Simulation summary

SrSn3Sb4 (Pnma) was studied in r2SCAN+rVV10, where its V/N equals 32 Å³ per atom.